surface reaction HCHO_ads → HCO_ads + H_ads on Mo(110) with 8.9 × 10¹⁴ cm⁻² of preadsorbed Cl, in-plane cell area 1.12 nm² by harmonic transition-state theory on RPBE//rev-vdW-DF2 (remark: the layer rearranges into a higher form than its reference, and a lower one may exist; the reactant is unbound in this method, so this means little) -> 200 °C forward rate constant, log10(k/s⁻¹) 6.8, 300 °C forward rate constant, log10(k/s⁻¹) 7.9, 400 °C forward rate constant, log10(k/s⁻¹) 8.7
VN [P-6m2], Be diffusion via vacancies, substitutional on the V site, paired with a V vacancy, chemical potentials limited by the elemental phases or spontaneous vacancy formation, competing compounds neglected by optB86b-vdW on r2SCAN geometries (remark: the same calculation in r2SCAN missed its lab check; a structure wasn't relaxed in its final electronic state; diffusion in real samples may be far faster) -> Q with thermal equilibrium vacancies (V-rich limit) 6.20 eV, Q with thermal equilibrium vacancies (N-rich limit) 3.46 eV